Q: What does r2SCAN+rVV10 give for Al5Sb3Te3 [Pmm2]?
A: The magnetic moment is 0.0 μB/atom.

Q: What does r2SCAN+rVV10 give for K₃TaS₄ [Pnma]?
A: The hole self-trapping energy is 0.173 eV and the depth of the self-trapped hole's level is 0.72 eV.

Q: What does DFT-r2SCAN give for RbLiCl₂ [Cmcm]?
A: The volume is 27 Å³/atom.

Q: What does r2SCAN+rVV10 give for CrB-type ScGa?
A: The formation energy is -0.7 eV/atom.

Task: estimate the r2SCAN, against HSE06's band edges result for Pd at the Al position (Pd(Al)) in GaAl₂P₃ [Cc].
Answer: defect's donor level, below the conduction-band bottom 1.53 eV, defect's acceptor level, above the valence-band top 1.13 eV and defect's deepest level, from the nearer band edge 1.13 eV

Task: estimate the DFT-r2SCAN result for the (112) surface of ErPdGa2 [Cmcm].
Answer: work function 4.1 eV

Q: What does r2SCAN+U give for Mg₂Ni₂Ta₂O₉ [P3̄c1]?
A: The volume is 11 Å³/atom.

Task: estimate the G₀W₀@r2SCAN result for NaSi [C2/c] (start: r²SCAN).
Answer: least direct gap by G0W0 from r2SCAN 2.13 eV and excess of the least direct gap over the band gap by G0W0 from r2SCAN 0.08 eV

Task: estimate the DFT-r2SCAN result for Ca4Nb2O9 [P21/c].
Answer: volume 13 Å³/atom

Q: What does r2SCAN+rVV10 give for Sr₄BiAsO [I4mm]?
A: The bulk modulus is 45 GPa.

Q: What does DFT-r2SCAN give for Pr₂Ni₁₀H [Cmm2] (nonmagnetic calculation)?
A: The formation energy is -0.2 eV/atom.

Q: What does HSE06 with spin-orbit coupling where it matters, at 300 K give for BaCdO₂ [Pnma]?
A: The density-of-states mass of the electrons in HSE06 is 0.33 mₑ.

Task: estimate the the study of a defect (r2SCAN+rVV10, against HSE06's band edges) result for Co at the N position (Co(N)) in C₅H₄O₂N₄ [P1̄].
Answer: defect's formation energy in mid-gap, under the growth that favours it 2.24 eV

Task: estimate the r2SCAN+rVV10 result for Ba₄BiAsO [I4mm].
Answer: bulk modulus 37 GPa

Task: estimate the r2SCAN, harmonic result for HgBeS₂ [I4̄2d].
Answer: lowest optical phonon at Γ (negative if imaginary) by r2SCAN 46 cm⁻¹, highest phonon at Γ without the LO shift by r2SCAN 522 cm⁻¹, lowest phonon among the waves that double the cell (negative if imaginary) by r2SCAN 31 cm⁻¹, most imaginary phonon (negative, or 0 if there is none) by r2SCAN 0 cm⁻¹, top of the phonon spectrum by r2SCAN 567 cm⁻¹ and mean phonon frequency by r2SCAN 265 cm⁻¹

Task: estimate the DFT-r2SCAN result for Sr4Os6O19 [I23].
Answer: shear modulus 51 GPa and Young's modulus 135 GPa